DFT results

- β-Si3N4 [P63/m], Ge on Si's site next to P on Si's site, net spin 0 μB at charge -1 and 1 μB at charge -2, in a metastable form at charge -2: HISS (remark: it has rearranged away from the named sites; one charge is never the lowest (negative U); such values missed their lab check) vertical electron photoionization energy of the defect in charge state -2 2.14 eV, vertical emission energy for radiative hole capture at charge state -2 4.49 eV
- hafnium zirconium oxide (HfZrO₄) [Pc], lanthanum incorporated on the zirconium sublattice paired with an oxygen-site vacancy, on the O site with 1 Hf + 2 Zr neighbours at a mean 2.11 Å, net spin 1 μB at charge +2 and 0 μB at charge +1: DD-r2SCAN (remark: the host also self-traps holes; such values missed their lab check) E_abs for hole photoemission to the valence band from q = +2 (vertical) 2.23 eV
- A-La₂O₃, silicon incorporated on the lanthanum sublattice, net spin 1 μB at charge 0 and 0 μB at charge -1, in a metastable form at charge -1: DD-r2SCAN (remark: one charge is never the lowest (negative U); depends on the cell's size; such values missed their lab check) vertical electron photoionization energy of the defect in charge state -1 1.38 eV
- 4H-SiC, carbon on the silicon site paired with interstitial fluorine, on the hexagonal site of Si, net spin 1 μB at charge 0 and 0 μB at charge -1, in a metastable form at charge -1: r2SCAN (remark: one charge is never the lowest (negative U); the pair isn't bound at some charges; such energies were too low in their lab check) vertical electron photoionization energy of the defect in charge state -1 1.06 eV, vertical emission energy for radiative hole capture at charge state -1 1.54 eV
- monoclinic HfO₂, aluminum incorporated on the hafnium sublattice paired with an oxygen-site vacancy, on the O site with 4 Hf neighbours at a mean 2.20 Å, net spin 0 μB at charge -1 and 1 μB at charge -2: HISS (remark: the pair isn't bound at some charges; such values missed their lab check) vertical electron photoionization energy of the defect in charge state -2 1.15 eV